Calculated properties

Calculations on orthorhombic Ca2Pd2ZnAl in Ibam, orthorhombic with DFT-r2SCAN yield an elastic constant (C11) of 78.6 GPa, an elastic constant (C12) of 49.5 GPa, an elastic constant (C13) of 43.3 GPa, an elastic constant (C22) of 71.5 GPa, an elastic constant (C23) of 49.5 GPa and an elastic constant (C33) of 77.7 GPa.
With DFT-r2SCAN, we obtain for tetragonal CsKNa2Li12Si4O16 in I4/m, tetragonal an elastic constant (C11) of 117 GPa, an elastic constant (C12) of 40.8 GPa, an elastic constant (C13) of 50.5 GPa, an elastic constant (C33) of 142 GPa, an elastic constant (C44) of 46.2 GPa and an elastic constant (C66) of 48.1 GPa.
Calculations on YbBi2O4Br in P4/mmm with DFT-r2SCAN yield an elastic constant (C11) of 175 GPa, an elastic constant (C12) of 94.1 GPa, an elastic constant (C13) of 33.3 GPa, an elastic constant (C33) of 85.6 GPa, an elastic constant (C44) of 28.4 GPa and an elastic constant (C66) of 90.1 GPa.
Calculations on Ca2SnMoO6 in P21/c with DFT-r2SCAN yield an elastic constant (C44) of 85.6 GPa, an elastic constant (C55) of 70.3 GPa, an elastic constant (C66) of 91.4 GPa, an elastic constant (C15) of 4.4 GPa, an elastic constant (C25) of -2.5 GPa and an elastic constant (C35) of 8.0 GPa.
Calculations on Cu2IrGa in F-43m with DFT-r2SCAN (remark: elastically unstable) yield an elastic constant (C11) of 186 GPa, an elastic constant (C12) of 205 GPa and an elastic constant (C44) of 103 GPa.
With DFT-r2SCAN, we obtain for tetragonal VNi6Zn in P4/mmm, tetragonal an elastic constant (C11) of 299 GPa, an elastic constant (C12) of 174 GPa, an elastic constant (C13) of 180 GPa, an elastic constant (C33) of 289 GPa, an elastic constant (C44) of 143 GPa and an elastic constant (C66) of 142 GPa.
Calculations on BaMo2O3(PO4)(P2O7) in Cc with r²SCAN+U yield an elastic constant (C44) of 31.0 GPa, an elastic constant (C55) of 48.1 GPa, an elastic constant (C66) of 41.7 GPa, an elastic constant (C15) of -1.6 GPa, an elastic constant (C25) of 1.0 GPa and an elastic constant (C35) of 21.2 GPa.
With DFT-r2SCAN, we obtain for rhombohedral Zr2V3Rh in R-3m, rhombohedral an elastic constant (C11) of 243 GPa, an elastic constant (C12) of 122 GPa, an elastic constant (C13) of 142 GPa, an elastic constant (C33) of 268 GPa, an elastic constant (C44) of 69.9 GPa and an elastic constant (C14) of 10.5 GPa.
With DFT-r2SCAN, we obtain for monoclinic Ca8In2Sn in C2/m, monoclinic an elastic constant (C46) of -0.3 GPa.
Calculations on Al2BiAs in I-42d with r²SCAN+rVV10 yield an elastic constant (C11) of 91.5 GPa, an elastic constant (C12) of 44.1 GPa, an elastic constant (C13) of 45.2 GPa, an elastic constant (C33) of 90.1 GPa, an elastic constant (C44) of 45.0 GPa and an elastic constant (C66) of 43.8 GPa.
With DFT-r2SCAN, we obtain for tetragonal YScGe in I4/mmm, tetragonal an elastic constant (C11) of 133 GPa, an elastic constant (C12) of 46.6 GPa, an elastic constant (C13) of 37.8 GPa, an elastic constant (C33) of 181 GPa, an elastic constant (C44) of 50.8 GPa and an elastic constant (C66) of 66.6 GPa.
Calculations on SrMgVF6 in P-31c with r²SCAN+U yield an elastic constant (C11) of 115 GPa, an elastic constant (C12) of 63.1 GPa, an elastic constant (C13) of 57.1 GPa, an elastic constant (C33) of 82.1 GPa, an elastic constant (C44) of 40.6 GPa and an elastic constant (C15) of 11.3 GPa.